r2SCAN gives Cu2ZnSiSSe3 (P1) a hole mass (harmonic mean over directions) of 0.475 m_e.
MS-PBEl predicts that 1T-SnSe2 (under biaxial strain of +1.5% in the (10-10) plane, other dimensions fixed) has a hole mass (harmonic mean over directions) of 0.465 m_e.
r²SCANh gives Au2MgSiS3Se (Cm) an onset of strong absorption (10 per μm) of 2.901 eV, a reflectance at 589 nm of 22.29 %, a refractive index at 589 nm of 2.788, an extinction coefficient at 589 nm of 0.000, a refractive index at 193 nm of 2.192 and an extinction coefficient at 193 nm of 1.576.
PET-OMat-S (machine-learned potential) predicts that V2Cr3 (I4/mmm) (-1% biaxial strain in the (001) plane) has a volume of 12.0 Å³/atom.
PBEsol predicts that Ti5Ge3O (P63/mcm, hexagonal) has an energy of formation of -1.26 eV/atom.
HISS+SOC predicts that BaSrNi2Rh4In8 (P2/m, monoclinic) (in the BaSrIr2Rh4In8 lattice) has a density of states within about 0.4 eV of the Fermi level of 0.414 states/eV per atom.
SevenNet-0 (machine-learned potential) predicts that Cr2Cu3Ge (P63/mmc) (remark: not the ground state) has a shear modulus (Hill average) of 53.87 GPa, a Young's modulus (Hill average) of 138.0 GPa, an elastic constant C11 of 200.0 GPa, an elastic constant C12 of 84.07 GPa, an elastic constant C13 of 53.21 GPa and an elastic constant C33 of 173.3 GPa.
LDA+U gives Cs2FeF5 (P4/mmm, tetragonal) a net moment of 0.00 μB/atom.
PBEsol predicts that Bi2S3 (Pccn, orthorhombic) ((001) in-plane biaxial strain of +0.8%) has a theoretical band gap of 1.24 eV. When unstrained Bi2S3 (phase not stated) is measured, the band gap is 1.3 eV (direct, approximate).
r2SCAN predicts that WCrPd6 (Pmm2, orthorhombic) has a density of 12.28 g/cm³, a mean distance to the nearest neighbour of 2.717 Å, a lattice constant a of 4.483 Å, a lattice constant b of 5.492 Å, a lattice constant c of 4.801 Å and a mean distance from the Pd site to its 12 nearest neighbours of 2.756 Å.
PBEsol gives B2 IrAl (Pm-3m, cubic) (uniaxial strain ∥ [001]: +0.75%) an energy relative to the unstrained cell of 0.670 meV/atom and a uniaxial stress, positive in tension of 1.604 GPa.
r2SCAN predicts that TiIrRhAl (I-4m2) has an energy of formation of -1.09 eV/atom.
r2SCAN predicts that Zr2V2C3N (R-3m) (on the lattice of Ti2V2C3N) has an elastic constant C33 of 669.9 GPa, an elastic constant C44 of 313.8 GPa, a Poisson's ratio (Hill average) of 0.283, a longitudinal speed of sound in a polycrystal of 10.19 km/s, a transverse speed of sound in a polycrystal of 5.602 km/s and an elastic Debye temperature of 883.1 K.
PBEsol gives TaCoNi2 (I4/mmm, tetragonal) a volume of 11.8 Å³/atom.
PBEsol predicts that IrC6N6H3 (P-31m, trigonal) (remark: doubtful) has a mean electron mass of 1.17 m_e.
optB88-vdW gives CaLa3Se4 (Cmmm, orthorhombic) an elastic Debye temperature of 261.1 K.
vdW-DF-cx gives CSe2 (P42/mnm) a bulk modulus of 4 GPa.
SevenNet-0 (machine-learned potential) predicts that LaAuOS (Cmme, orthorhombic) has a shear modulus (Hill average) of 26.33 GPa, a Young's modulus (Hill average) of 70.54 GPa, a Poisson's ratio (Hill average) of 0.339, a longitudinal speed of sound in a polycrystal of 3.649 km/s, a transverse speed of sound in a polycrystal of 1.799 km/s and an elastic Debye temperature of 223.1 K.
HSE06 predicts that Ca2Sc3Se6 (C2/m, monoclinic) has a density of states within about 0.4 eV of the Fermi level of 0.282 states/eV per atom.
PBEsol predicts that Cu2MnAlO4 (P-3m1, trigonal) (remark: doubtful) has an energy of formation of -1.70 eV/atom.
HSE06 predicts that MgHg2S2Se (Cmc21, orthorhombic) has a density of 6.050 g/cm³, a mean distance to the nearest neighbour of 2.510 Å, a lattice constant a of 12.53 Å, a lattice constant b of 7.264 Å, a lattice constant c of 6.859 Å and a mean distance from the Mg site to its 4 nearest neighbours of 2.512 Å.
SCAN predicts that ZnGeF6 (P-31c) (remark: doubtful) has a hole mass (harmonic mean over directions) of 5.393 m_e.
r2SCAN predicts that Y4Ir7Pb6 (Im-3m) (+1% uniaxial strain along [001]) has a density of 13.93 g/cm³, a mean distance to the nearest neighbour of 2.856 Å, a shortest distance from Ir to its first shell of neighbours of 2.765 Å, a longest distance from Ir to its first shell of neighbours of 3.152 Å and a mean transverse strain of -0.261 %.
r2SCAN gives Fe2Pt (C2/m) (remark: doubtful: the cells may differ in a second way, such as a distortion that only some of them made, so their differences needn't come from the stated change) a reflectance at 589 nm of 59.22 %, a refractive index at 589 nm of 2.877, an extinction coefficient at 589 nm of 3.631, a refractive index at 193 nm of 1.287 and an extinction coefficient at 193 nm of 1.922.
GW (G₀W₀@HSE06) predicts that Ba2SnSe2S2 (P21/m, monoclinic) has a theoretical band gap of 3.45 eV.
r2SCAN predicts that ScHfCoZn (P4mm, tetragonal) (AFM, alternating (100) planes) has a theoretical band gap of 0.00 eV.
PBEsol+DMFT gives Li2FeGeSe4 (Pmn21, orthorhombic) a largest lasting moment of a d shell in the paramagnet of 3.770 μB and a largest instantaneous moment of a d shell of 3.819 μB.
r²SCAN50 predicts that gamma-Ge3N4 (Fd-3m) has a theoretical band gap of 6.39 eV.
r2SCAN gives Fe5Pt4Ni (Pmmm, orthorhombic) a net moment of 1.75 μB/atom.
r2SCAN gives YLu3Cu4C4 (Pmm2, orthorhombic) a volume of 15.0 Å³/atom.
PBEsol+SOC gives TiAlV2Pd12 (I4/mmm, tetragonal) a theoretical band gap of 0.00 eV.
AM05 gives V6GeGa (Pm-3, cubic) (under 6 GPa) (remark: doubtful) a volume of 12.7 Å³/atom.